free-standing ZrO2 slab (parent phase: monoclinic P21/c, orientation: (-101), cation layers: 8), unpassivated by r²SCAN+rVV10 (remark: not checked against measurements) => distance between cation planes 1 and 2, counting inward from the surface (average of top and bottom faces) 1.738 Å, distance between cation planes 2 and 3, counting inward from the surface (average of top and bottom faces) 1.867 Å, distance between cation planes 3 and 4, counting inward from the surface (average of top and bottom faces) 2.006 Å, distance between cation planes 4 and 5, counting inward from the surface (average of top and bottom faces) 1.911 Å
V_O–H complex near the a-Al2O3/a-InGaZn4O7 interface, 1.0 Å into the a-InGaZn4O7 from interface 1 by DFT-HSE06 (remark: one site in one model; a lower structure may be missing; not checked against measurements) => H binding energy relative to interstitial H 6.9 Å into a-InGaZn4O7, positive if bound, EF at the CBM of a-InGaZn4O7 -0.27 eV
Si dangling bond (backed by two Si and one O) with As in place of the Si near the interface of HfO2/SiO2 on Si(001), depth 0.6 Å in the Si, upper (001) face against SiO2, interface 1 by DFT-HSE06 (remark: one site in one model) => spin-only total magnetic moment of the supercell, charge state -2 0.00 μB, As–Si bond length, the shortest bond of the As atom, in charge state -2 2.317 Å, intrinsic atomic orbital (IAO) partial charge of As in charge state -2 -0.41 e
monoclinic HfO2 in P21/c, no. 14, scandium replacing hafnium adjacent to hydrogen at an interstitial site, spin-polarized, total moment 1 μB at charge state -1 and 0 μB at charge state -2 by HISS + one-dimensional multiphonon theory with HSE06 coupling (remark: one charge is never the lowest (negative U); the pair isn't bound at some charges; one vibration describes it poorly; the carrier changes its orbital on the way; the host also self-traps holes; other routes probably dominate; such values missed their lab check badly, and real capture can be far faster) => hole capture cross section by direct multiphonon emission at 300 K for the defect in charge state -2 3e-21 cm²
N vacancy near the interface of Si3N4 on polar GaN surfaces, Ga-face (0001) GaN/a-Si3N4 interface 1, site 3.4 Å into the Si3N4, bonded to 3 Si by DFT-HSE06 (remark: one site in one model) => spin-only total magnetic moment of the supercell, charge state +1 0.00 μB, smallest Si-Si interatomic distance across the vacant site (charge state +1) 2.70 Å
a free-standing (-101) film of 8 cation layers cut from monoclinic (P21/c) Hf0.5Zr0.5O2, Hf and Zr in alternate planes, with 3 × (O replaced by NH) on each face per 35 Å² cell by r²SCAN+rVV10 (remark: not checked against measurements) => mean cation Bader charge QB in cation layer 1 from the surface, averaged over the upper and lower faces 2.54 e, mean cation Bader charge QB in cation layer 2 from the surface, averaged over the upper and lower faces 2.59 e, mean cation Bader charge QB in cation layer 3 from the surface, averaged over the upper and lower faces 2.65 e, mean cation Bader charge QB in cation layer 4 from the surface, averaged over the upper and lower faces 2.67 e
bare Ru(0001) surface, reaction AcOH → C2H3O2* + H* (by C-H scission; AcOH = acetic acid), in-plane cell area 1.01 nm² by r²SCAN+rVV10 (remark: not checked against measurements) => adsorbed-product state energy with respect to the isolated reactants (with annealing of the surface) -1.68 eV
InGaZnO4 in a low-density amorphous state at 5.24 g/cm³, H atom (neighbours Ga at 1.64 Å (which has 3 O), Ga at 1.84 Å (3 O); nearest O at 2.67 and 2.81 Å) at an O vacancy holding one H (charge -1; as H on metal; the missing O was bonded to 2 Ga and 1 Zn; nearest metals Ga at 1.8 Å, Ga at 1.9 Å, Zn at 2.4 Å, Zn at 3.1 Å and Zn at 3.3 Å) by LAK on r²SCAN geometries (remark: such values missed their lab check, which had only other elements; a learned potential made the glass; metals trap two of the electrons, and in HSE06 such forms are almost never as stable as charge +1) => ²H QCC (C_Q) 0.064 MHz, ηQ 0.37
reaction NH3* + F* → NH2* + HF* on the Ni/Si-terminated NiSi(111) surface by harmonic transition-state theory on RPBE//rev-vdW-DF2 (remark: a lower minimum than the products' lies just after the saddle) => log10 kb (s⁻¹ per site, unit coverages) at 300 °C 10.6
Pca2₁ HfO2 with 6.25% Al on cation sites, compensated by vacancies on 1.56% of O sites, zero stress, single Hf30Al2O63 SQS, homogeneous polarization switching via Pbcm, O ions crossing the cation planes by DFT-PBEsol (remark: not checked against measurements) => polarisation switching barrier 153.2 meV per formula unit, energy difference between the reversed and initial states at fixed dopant positions 12.2 meV per formula unit, Ps = ΔP/2 along the c axis 71.4 μC cm⁻²
gas-phase reaction Zn(NMe2)2 + H2S → Zn(NMe2)(SH) + HNMe2 by ωB97M-V//PBE0-D3(BJ) (remark: not checked against measurements; the reactants first form a complex; the barrier from the reactants' complex may be much higher) => enthalpy of activation, ΔH‡, at T = 298 K for a single step, with separated reactants as the zero of enthalpy -10.8 kJ mol⁻¹, Δ‡G (one step, 298 K, 1 bar, from separated reactants) 31 kJ mol⁻¹, Δ‡G (one step, 500 K, 1 bar, from separated reactants) 60 kJ mol⁻¹, Δ‡G (one step, 700 K, 1 bar, from separated reactants) 89 kJ mol⁻¹
bare, unpassivated amorphous Al2O3, surface Al atom (bonded to 5 O; 2.4 Å below the adsorbate-free surface's top heavy atom) beside intact adsorbed HfCl4, adsorbed at a surface density of 0.90 × 10¹⁴ per cm² by PBEsol ΔSCF on r²SCAN+rVV10 geometries (remark: its lab check passed, but had no case like this; one small patch, and a learned potential made the glass; at best metastable, as a reacted form is lower) => binding energy offset of the aluminum 2p3/2 photoemission peak from the substrate's own peak 0.30 eV
bare Mo(110) surface, reaction Hf(NMe2)4 → C8H23HfN4* + H* (by C-H scission; Hf(NMe2)4 = tetrakis(dimethylamido)hafnium) at a full inhibitor layer of aniline (bound by aniline → C6H6N* + ½ H2; 2.6 per nm²), in-plane cell area 1.54 nm² by optB88-vdW//r²SCAN+rVV10 (remark: not checked against measurements) => ΔE‡ relative to the separated reactants 0.66 eV, barrier height measured from the adsorbed state 1.69 eV, ΔE‡ shift of the TS level by the inhibitor (inhibited − uninhibited, best site on each) 3.43 eV
beta-Si3N4 in P63/m, no. 176, yttrium replacing silicon, charge 0, spin 1/2, about Cs symmetry, nucleus: Y with 5 N at 2.08 to 2.84 Å, part of the defect, 2.17 Å from the atom with the most spin by PBEsol on HSE06 geometries (remark: the isotropic part lacks core polarization) => isotropic HFCC of ⁸⁹Y 5.40 MHz, ⁸⁹Y uniaxial hyperfine constant (A∥ − a_iso)/2 -1.69 MHz
Zn(C2H5)(hfac) adsorbed on Ir(111), hfac: hexafluoroacetylacetonate by rev-vdW-DF2 (remark: some starts fell apart, so it may be short-lived) => minimum adsorbate–surface Zn–Ir distance 2.52 Å, minimum adsorbate–surface C–Ir distance 2.16 Å, minimum adsorbate–surface O–Ir distance 2.11 Å, Zn–C bond length in the adsorbate 2.34 Å, largest C-C bond length inside the adsorbate 1.55 Å, longest intra-adsorbate Zn-O bond length 2.12 Å
the gas-phase dissociation GeCl3(OtBu)⁻ → GeCl3 + OtBu⁻ by ωB97M-V//ωB97X-D3(BJ) (remark: not checked against measurements) => dissociation energy at 0 K 3.48 eV